According to CHGNet 0.3.0 (machine-learned potential), PtPdNi<sub>2</sub>Si<sub>4</sub> in Pm (-1% biaxial strain parallel to (100)) has an E<sub>strain</sub> of 1.187 meV atom⁻¹ and a direction-averaged in-plane stress σ<sub>ip</sub> (positive for tension) of -1.400 GPa.
At the CHGNet 0.3.0 (machine-learned potential) level, Ti2IrNiSi2 in Pmn21 (+3% biaxial strain in the (100) plane, other dimensions held) shows an E<sub>strain</sub> of 27.52 meV atom⁻¹ and a direction-averaged in-plane stress σ<sub>ip</sub> (positive for tension) of 9.847 GPa.
At the PBE+D3(BJ) level, ordered Hf<sub>0.8</sub>Zr<sub>0.2</sub>Se<sub>2</sub> in P-3m1 (+1.2% biaxial strain parallel to (0001)) shows an E<sub>strain</sub> of 2.900 meV atom⁻¹ and a direction-averaged in-plane stress σ<sub>ip</sub> (positive for tension) of 1.615 GPa.
At the PET-MAD-S 1.6 (machine-learned potential) level, WIrO<sub>6</sub> in P4/mmm (+0.5% biaxial strain parallel to (100)) shows an E<sub>strain</sub> of 0.785 meV atom⁻¹ and a direction-averaged in-plane stress σ<sub>ip</sub> (positive for tension) of 1.897 GPa.
At the CHGNet 0.3.0 (machine-learned potential) level, YBaCuFeO<sub>5</sub> in P4mm (+1.2% biaxial strain parallel to (001)) shows an E<sub>strain</sub> of 3.014 meV atom⁻¹ and a direction-averaged in-plane stress σ<sub>ip</sub> (positive for tension) of 2.928 GPa.
According to MACE-MPA-0 (machine-learned potential), Sc<sub>4</sub>Fe<sub>2</sub>InAl in Pmmm (biaxially strained by +2.4% in the (010) plane, cell otherwise fixed) has an E<sub>strain</sub> of 11.82 meV atom⁻¹ and a direction-averaged in-plane stress σ<sub>ip</sub> (positive for tension) of 4.051 GPa.
At the optB88-vdW level, Ge<sub>9</sub>SnSi<sub>2</sub> in Cm (ε = +4.5% along [010], all other strain components zero) shows an E<sub>strain</sub> of 16.63 meV atom⁻¹ and a stress along the uniaxial loading direction (positive for tension) of 4.563 GPa.
At the PET-OMat-S (machine-learned potential) level, Cd5Hg3S7Se in R3m (+4.5% uniaxial strain along [0001], other dimensions held) shows an E<sub>strain</sub> of 13.61 meV atom⁻¹ and a stress along the uniaxial loading direction (positive for tension) of 3.509 GPa.